As measured, Ti5Te4 (I4/m) has a = 10.164, c = 3.772 Å (tetragonal).
Q: What does r2SCAN give for Ti5Te4 (I4/m, no. 87)?
A: The length of lattice vector a is 10.19 Å, the c-axis lattice parameter is 3.759 Å, the crystallographic density Dx is 6.378 g/cm³, the mean nearest-neighbour distance is 2.794 Å and the minimum nearest-neighbour distance is 2.781 Å.